Calculated properties

formula & space group & system & theory & remark & result \\
\hline
ordered Ga$_{0.875}$Al$_{0.125}$As & F-43m, #216 & point defect O$_{As}$, on the 16e position, fractional coordinates 0.38, 0.38, 0.38 & r2SCAN with HSE06 band edges & - & unpaired electron count at charge +1 0.00; unpaired electron count at charge 0 1; unpaired electron count at charge -1 0.00 \\
Sr2WO5 & Pnma & (100) surface, ending in 2 O over Sr (out of SrW), O, W (out of SrW) and O, from the bulk band edges & HSE06 & - & E$_{vac}$ − E$_{CBM}$ 2.1 eV \\
LiAlN$_{4}$H$_{8}$ & P2$_{1}$/c, #14 & point defect Va$_{Li}$ & r2SCAN+rVV10 with HSE06 band edges & further charges may be stable & acceptor ionization energy (0/-1) 2.20 eV; (0/-1) acceptor level below the conduction band 2.81 eV \\
β-NaFeO2-type SnMgN$_{2}$ & - & point defect N$_{Sn}$ & r2SCAN with HSE06 band edges & - & unpaired electron count at charge +1 0.00; unpaired electron count at charge 0 1 \\
Zr$_{2}$La$_{2}$O$_{7}$ & Cmc2$_{1}$, #36 & - & r²SCAN & - & distance between the nearest zirconium and oxygen atoms 2.02 Å; distance between the nearest lanthanum and oxygen atoms 2.36 Å \\
Zr3O3N2 & Cm & (010) surface, ending in Zr3O3N2 over Zr3O3N2, from the bulk band edges & HSE06 & - & ionization potential 5.8 eV \\
CaPt$_{0.25}$Ir$_{0.75}$O$_{3}$ & Cmcm, #63 & random solid solution & r²SCAN & - & ΔE$_{mix}$ 1.2 meV/atom; regular-solution coefficient of the mixing energy 0.033 eV per shared site; ρ 8.23 g/cc; volume expansion relative to Vegard's rule 0.1 % \\
Ag2CdSiTe4 & I-42m & Cd on Ag's site, in the growth that favours it most & r2SCAN+rVV10 with HSE06 band edges & - & defect formation enthalpy with the Fermi energy at midgap 0.48 eV \\